Task: estimate the LDA result for a (110)-oriented surface of ordered HfTa$_{0.5}$Nb$_{0.5}$C$_2$ (No. 123) (11.4-Å-thick slab) (remark: doubtful).
Answer: density of states within about 0.2 eV of the Fermi energy 0.295 states/eV per atom

Task: estimate the r2SCAN+rVV10 result for Ti$_2$CN (No. 123).
Answer: volume 9.7 Å³ per atom